Sn (space group P63/mmc) was studied in DFT (r2SCAN), where its cell parameter a equals 4.637 angstrom and its c lattice constant equals 15.20 angstrom.

Within DFT (PBE), ordered Cs1.5K0.5LiLaCl6 (space group P-4m2) is found to have a mean atomic volume of 31.4 Å^3/atom.

Within PET-MAD-S 1.6 (machine-learned potential), RuIrZnSn (space group P4mm) is found to have an incompressibility of 192 GPa.

Within DFT (PBEsol), a (110) film of CdO (about 9 Å thick, with Cu for the outermost Cd) is found to have an avg. NN distance r_NN of 2.012 angstrom, a geometric thickness (center to center of the outermost atoms) of 6.426 angstrom and a d_NN between a substituted site and the rest of the film of 1.869 angstrom.

Within DFT (PBE), a neutral Si vacancy (site 6 of 6) in Ge2Si3 (space group R3m) (40-atom cell) is found to have a mean radial shift ⟨Δr⟩ of the defect's first neighbours (negative if inward) of -0.110 angstrom and a maximum atomic displacement in the host lattice of 0.347 angstrom.

Within rev-vdW-DF2, a two-dimensional crystal of FeSe (space group P4/nmm) (4L) (remark: doubtful) is found to have an avg. NN distance r_NN of 2.300 angstrom, a geometric thickness (center to center of the outermost atoms) of 19.29 angstrom and a mean interlayer distance of 5.494 angstrom.

Within DFT (PBEsol), a (010)-oriented surface of ordered Ta0.5Nb0.5P (space group Pmm2) (d_slab = 14.9 Å) is found to have a γ_surf of 3.08 J m-2.

Within DFT (PBE), a (100)-oriented surface of PdP2 (space group C2/c) (d_slab = 8.8 Å) is found to have a γ_surf of 0.93 J m-2.

An In dopant on a Mg site (In_Mg) (next to 3 S and 1 Se) in Mg3S2Se (space group P3m1) (1 out of 12) was studied in DFT (PBEsol) (remark: doubtful: the moment doesn't fit the electron count, so bands are partly filled on this k-mesh), where its calculated largest spacing between adjacent energy levels near the Fermi level equals 1.663 eV and its calculated HOMO-LUMO gap equals 0.000 eV.

A vanadium dopant on a Ti site (site 2 of 2) in BaSr2Ti3O9 (space group P-3m1) (1 out of 6) was studied in hybrid DFT (HSE06) (remark: doubtful), where its total spin moment per cell equals 1 μB and its max. atomic spin moment m_s equals 0.745 μB.

Within PET-OMAD-S (machine-learned potential), ordered In0.5Ga0.5Sb (space group P3m1) is found to have a ΔH_f of -0.08 eV/atom.

A (110)-oriented surface of NbC (space group F-43m) (d_slab = 5.1 Å) was studied in DFT (LDA), where its electronic DOS in a window of about ±0.2 eV centered on the Fermi energy equals 0.614 states/eV per atom.

Within LDA+U, a (100)-oriented surface of ordered Hf0.5Ti0.5O2 (space group I-4m2) (d_slab = 7.8 Å) is found to have an E_vac − E_VBM of 7.02 eV.

A N dopant on a S site (N_S) (site 4 of 8) in ordered Na0.75Li0.25S (space group P3m1) (4.17% N substitution) was studied in DFT (PBEsol), where its cell parameter a equals 4.327 angstrom, its c lattice constant equals 19.82 angstrom, its average nearest-neighbor distance at the doped site equals 1.684 angstrom and its lattice volume change on a per-atom basis equals -1.440 %.

Within DFT (PBE), a (010)-oriented surface of IrMoO5 (space group Amm2) (d_slab = 9.9 Å) is found to have an avg. NN distance r_NN of 1.881 angstrom, a z_max − z_min of the slab's atomic positions of 8.820 angstrom and a smallest interatomic separation of 1.771 angstrom.

Within DFT (r2SCAN), the (001) surface of perovskite MgGeO3 (space group Pnma) (5.0 Å film) is found to have an avg. NN distance r_NN of 1.860 angstrom, a z_max − z_min of the slab's atomic positions of 4.152 angstrom and a smallest interatomic separation of 1.754 angstrom.

A two-dimensional crystal of SnSSe (space group P-3m1) (3L) was studied in LDA (VWN), where its calculated E_g (direct) equals 1.081 eV.

Within GLLB-SC, Sn2GeSeTe2 (space group P3m1) is found to have an electron effective mass of 0.31 m_0.

A (10-10)-oriented surface of AuCdSn2 (space group P-3m1) (d_slab = 15.6 Å) was studied in DFT (PBE), where its work function equals 4.08 eV.

Within DFT (PBE), a (11-20)-oriented surface of PbSiC2 (space group P3m1) (d_slab = 5.1 Å) is found to have a γ_surf of 1.06 J m-2.

Ga substituting for Ge (site 9 of 11) in Ge11Si (space group P3m1) (9.09% Ga) was studied in GFN1-xTB (tight binding), where its calculated HOMO-LUMO gap equals 0.000 eV.

Within DFT (r2SCAN), TiWO5 (space group Pmn21) is found to have a ΔH_f of -2.65 eV/atom.

A (10-10)-oriented surface of ZnO (d_slab = 11.2 Å) was studied in PBE+D3(BJ)+U (remark: doubtful: it includes the strain energy of another functional's geometry), where its γ_surf equals 1.23 J m-2.

Within PBE+D3(BJ), a P dopant on a S site (P_S) (site 3 of 3) in TiSnS3Te (space group P3m1) (-0.5% biaxial strain in the (0001) plane (indexed on the ordered cell), 8.33% P doping) is found to have an electronic DOS in a window of about ±0.4 eV centered on the Fermi energy of 0.296 states/eV per atom.